orthorhombic Hf0.5Zr0.5O2 capacitor with TiN(111) electrodes and an excess of 5.6 oxygen atoms per nm², O atom (bonded to 2 Hf at 2.10 to 2.20 Å and 2 Ti at 2.23 to 2.41 Å; 2.3 Å from the defect's centre; 1.5 Å into the orthorhombic Hf0.5Zr0.5O2 from the electrode's outer plane that the polarization points towards) at a Ti vacancy (in the electrode's outer plane that the polarization points towards) in a stack by r2SCAN (remark: one small model of the interface; the oxide has a head-to-head domain wall) -> Bader charge of O (ground state) -1.39 e, gain of electrons on the atom with a core hole (in the bands within about 1 eV of the Fermi level) 0.00
WSi2 in I4/mmm, B randomly substituted for Si, defect-to-lattice-site ratio 5.8:100, corresponding to 9% of the silicon positions by PBEsol -> root-mean-square displacement of the atoms from their lattice sites 0.06 Å, largest principal strain against the perfect crystal at equal volume (in any cell, uncertain by up to 2 points) 0.7 %
bare W(110) versus amorphous SiO2 with 4.1 OH per nm², initial uptake of HfCl4 after the inhibitor p-toluidine (100 Pa; a layer with a one-molecule gap in each cell wherever it stays), precursor at 10 Pa by transition-state theory on rev-vdW-DF2//r²SCAN+rVV10 (no better than guessing on published processes) (remark: this method missed its lab check on sticking probabilities; first steps on ideal surfaces, not a film's selectivity; one patch of a glass that a learned potential made; the slab has a lower form; this approach missed its lab check on selectivity; uptake on W(110) may be too high) -> log10 of the uptake rate on W(110) over that on SiO2 (150 °C) 0.1, log10 of the uptake rate on W(110) over that on SiO2 (250 °C) 0.4, log10 of the uptake rate on W(110) over that on SiO2 (350 °C) 1.0
β-Ga2O3 (C2/m) with Si on 2.5% of the Ga sites (9.5×10²⁰ cm⁻³), periodic array of neutral dopants, site beside 4 O, at the undoped r2SCAN lattice, no spin-orbit coupling by TASK on r²SCAN geometries (remark: not checked against measurements) -> Fermi level above the conduction band edge (undoped host with as many electrons in jellium) 0.976 eV
reaction Mo(CH2CHCH2)Cp(CO)2* → MoCp(CO)2* + CH2CHCH2* on Mo(110) precovered with 1.7 CH2CHCH2 per nm², 1.75 nm² of surface per periodic cell by r²SCAN+rVV10//rev-vdW-DF2 (remark: the same calculation in rev-vdW-DF2 missed its lab check on clean surfaces' barriers) -> energy of the transition state relative to the gas-phase reactant -5.02 eV
AlMe2Cl adsorbed on bare TiC(100), coverage 0.82 per nm², intact by r²SCAN+rVV10 -> shortest bond from adsorbate Cl to surface Ti 2.63 Å, shortest bond from adsorbate C to surface Ti 2.63 Å, shortest bond from adsorbate Al to surface C 2.06 Å, largest change in Al-Cl bond length on adsorption 0.111 Å, largest change in Al-C bond length on adsorption 0.057 Å
bcc-Mo(110)/RuSi(110) (CsCl structure) heterointerface, bottom-to-top order, 11:6 surface-cell match, maximum strain 1.8%, 9° twist between close-packed rows of successive crystals by r2SCAN (remark: an idealized interface) -> net Bader charge per area of the lower Mo 2.4 e/nm², net Bader charge per area of the upper RuSi -2.4 e/nm²
TiCl4⁻ formation through loss of neutral AsH3 in DEA to gaseous TiCl4(AsH3) by ωB97M-V//ωB97X-D3(BJ) (remark: not checked against measurements; far from the other functionals) -> thermochemical threshold energy at 0 K -3.09 eV
gas-phase dissociation TiH(NHMe)3⁻ → Ti(NHMe)3 + H⁻ by ωB97M-V//ωB97X-D3(BJ) (remark: not checked against measurements) -> dissociation energy at 0 K 2.38 eV
SiCl4/hydroxylated wz-ZnO(0001) with a bridging OH coverage of 5.6 nm⁻², coverage 0.92 per nm², reacted: split into SiCl3 (on O) and Cl (on Zn), 1 Si-Cl bond opened by RPBE-D3//r²SCAN+rVV10 (remark: not checked against measurements; the slab has an unscreened polarization field; other products may be lower) -> reactive adsorption energy from the gas (negative if exothermic) -3.33 eV
amorphous InGaZnO4 of low density (5.53 g/cm³), O atom (bonded to 2 In, 1 Ga and 1 Zn; 3.19 Å from the defect) at an O vacancy (charge 0; the missing O was bonded to 1 Ga and 2 Zn; nearest metals Ga at 1.4 Å, Zn at 1.8 Å, Ga at 2.9 Å, Zn at 3.1 Å and Ga at 3.8 Å) by r2SCAN (remark: not checked against measurements; a learned potential made the glass; with the core hole its sign may differ) -> initial-state O 1s binding-energy shift (relative to its element's mean in the defect-free film) 0.18 eV, initial-state O 1s binding-energy shift (relative to the same atom without the defect) -0.05 eV
amorphous indium-gallium oxide (1:2 In:Ga), Ga atom (bonded to 5 O; 3.31 Å from the defect) at interstitial H (charge -1; as H on metal; nearest metals Ga at 1.5 Å, Ga at 2.1 Å, In at 2.8 Å, Ga at 2.8 Å and In at 2.9 Å) by LAK on r²SCAN geometries (remark: such values missed their lab check; a learned potential made the glass; usually not the lowest form at this charge; the sign means little, as η is near 1) -> quadrupole coupling C_Q of ⁷¹Ga 10.9 MHz
InAs, S at the As position (S_As), q = +1 by r2SCAN (remark: the host's gap nearly or wholly closes in this functional) -> stretching force constant between S and In (the 4 nearest In) 2.1 eV/Å²
B-doped silica glass with B/Si = 4/15 (simulated as Si30B8O72), reaction Si-O + H2O → Si-OH + H-O of one molecule with one Si-O bond, one scissile bond of 1.62 Å selected for a low-lying transition state, with 4 O around the target Si and 2 Si around the leaving O, whose other bond is at 149° to it by PBE0-D3(BJ) on r²SCAN+rVV10 geometries (remark: the same calculation in r2SCAN+rVV10 missed its lab check on reaction energies; the glass is a bond-switching model) -> reaction energy (from the free gas and the empty glass, negative if favourable) -0.33 eV
monoclinic HfO2, N-H pair (N_i–H_i), charge -1, spin 1/2, about C1 symmetry, nucleus: O with 1 N at 2.06 Å, 3 Hf at 2.09 to 2.15 Å and 1 H at 2.26 Å, 2.06 Å from the atom with the most spin by DD-PBE0 on HSE06 geometries (remark: this charge is never the stable one) -> isotropic ¹⁷O hyperfine coupling a -55.1 MHz, axial ¹⁷O hyperfine coupling b (A∥ = a + 2b) -58.1 MHz, quadrupole coupling eQVzz/h of ¹⁷O -3.04 MHz, net spin on the atom (in its Voronoi cell) 0.335 electrons
gaseous [InH2Br]2 by PBE0-D3(BJ) -> dipole moment 0.03 D, HOMO energy -8.05 eV, calculated HOMO-LUMO gap 6.69 eV, zero-point energy 71.4 kJ/mol, standard entropy at 298 K 419 J/(mol K), harmonic wavenumber of the strongest infrared band 556 cm-1